HSE06 gives orthorhombic Hf5Sb3 (space group Fmmm, No. 69) an electronic DOS in a window of about ±0.4 eV centered on the Fermi energy of 0.363 states/eV per atom.
r2SCAN gives the (111) surface of Sc6Ga2N (space group Fm-3m) (5.0 Å film) a ⟨d_NN⟩ of 2.363 Å, a slab thickness between the outermost nuclei of 2.628 Å and a separation of the closest pair of atoms of 2.186 Å.
HSE06 predicts that the (10-10) hexagonal InNiLa surface (space group P-62m, No. 189) (d_slab = 19.2 Å) has a work function φ of 2.71 eV.
PBEsol gives the point defect Sc_{i}^{0} in orthorhombic PtScGe (space group Pnma, No. 62) (24-atom cell, chemical potentials of the pure elements) (remark: doubtful: the cell, or its vacuum, may be too small for this result) a defect formation enthalpy ΔH_f of 2.07 eV.
PBEsol gives the point defect C_{i}^{0} in cubic Ag16Ca6N (space group Im-3m, No. 229) (46-atom cell, chemical potentials of the pure elements) a defect formation enthalpy ΔH_f of 1.08 eV.
HSE06 predicts that the point defect V_{Zn}^{0} in tetragonal GaZn2Y3 (space group P4/mmm, No. 123) (24-atom cell, chemical potentials of the pure elements) (remark: doubtful: it includes the strain energy of another functional's geometry) has a defect formation enthalpy ΔH_f of 1.44 eV.
SevenNet-l3i5 (machine-learned potential) gives monoclinic Cr2Tl4F2I5Cl (space group C2/m, No. 12) a max. Γ phonon freq. (computed cell) of 472.4 cm-1 and a ΔH_mix relative to Tl2CrFCl3 (Immm) and Tl2CrFI3 (Immm) of 1.019 meV per atom.
mBEEF gives the (1 1 0) tetragonal Hg2STe surface (space group I-42d, No. 122) (d_slab = 8.8 Å) an EA of 4.62 eV.
WC gives the (10-10) hexagonal Cu4Sc3Si2 surface (space group P-62m, No. 189) (d_slab = 11.0 Å) an electronic DOS in a window of about ±0.2 eV centered on the Fermi energy of 0.611 states/eV per atom.
HSE06 gives trigonal TlScGeBr6 (space group P312, No. 149) a formation energy from the elements of -1.33 eV per atom.
PBEsol predicts that orthorhombic V2TiC2 (space group Immm, No. 71) has a formation energy from the elements of -0.71 eV per atom.
PET-OMat-S (machine-learned potential) gives cubic AlCuPt (space group F-43m, No. 216) a volume per atom of 16.8 Å^3/atom.
r2SCAN gives the point defect v_{Ga}^{0} in cubic GaCoIrV (space group F-43m, No. 216) (32-site supercell) a mean radial displacement of the defect's first coordination shell (positive outward) of -0.093 Å and a largest host-atom relaxation distance of 0.134 Å.
r2SCAN gives the point defect Al_{Ga} (site 3 of 8) in monoclinic Ga4As3Sb (space group Cm, No. 8) (1-in-24 replacement) a unit-cell parameter a of 7.087 Å, a unit-cell edge length b of 4.093 Å, a unit cell dimension c of 26.87 Å, a mean dopant-site bond length (CN = 4) of 2.482 Å and a lattice volume change on a per-atom basis of 0.013 %.
r2SCAN gives the (11-20) rhombohedral Hg2Cd3S2Te3 surface (space group R3m, No. 160) (d_slab = 6.6 Å) an EA of 4.10 eV.
PET-MAD-S 1.6 (machine-learned potential) gives Ag substituting for Pt in PtPdGe4 (space group R-3m) (1 in 4) an energy of substitution of 2.25 eV.
rev-vdW-DF2 predicts that Zr2SnMo3Se12 (space group P312) has a density of 6.252 g/cm3, a ⟨d_NN⟩ of 2.601 Å, a unit-cell parameter a of 6.247 Å, a unit cell dimension c of 12.08 Å, a mean Sn–neighbor distance (6 nearest neighbors) of 2.724 Å and a mean Mo–neighbor distance (6 nearest neighbors) of 2.588 Å.
r2SCAN predicts that the point defect Pb_{Bi} in hexagonal BiNiLa (space group P63/mmc, No. 194) (1-in-12 replacement) (remark: doubtful: the average over energy may be far from the value at the Fermi level itself, and can even change the other way) has an electronic DOS in a window of about ±0.4 eV centered on the Fermi energy of 0.512 states/eV per atom.
BEEF-vdW gives the (11-20) trigonal NbTiHfN3 surface (space group P3m1, No. 156) (d_slab = 9.3 Å) a work function φ of 3.50 eV.
BEEF-vdW gives a (10-11)-oriented film of AlP3 (~10 Å thick, outermost Al replaced by Ga) an ionization energy of 4.88 eV.
r2SCAN gives monoclinic Ni4PdFe (space group C2/m, No. 12) a separation of the closest pair of atoms of 2.461 Å.
r2SCAN predicts that the point defect Ag_{Pd} (site 3 of 3) in monoclinic In6Pd5 (space group C2/m, No. 12) (1-in-15 replacement) (remark: doubtful) has an energy of substitution of 1.14 eV.
GW (G0W0 from r²SCAN) predicts that the (100) surface of Li2BaGeO4 (space group I-42m) (5.4 Å film) has a computed VBM–CBM gap of 5.53 eV.
r²SCAN+rVV10 gives a 2D slab of trigonal germanium monotelluride (space group P3m1, No. 156) (3L) a computed direct band gap of 1.214 eV.